* PdNiSi2(010) (Pmn2_1), 10.7 Å film: PBEsol surface energy 1.92 J/m2
* Cs2FI(11-20) (R-3m), 4.8 Å film: SevenNet-0 (machine-learned potential) surface energy 0.05 J/m2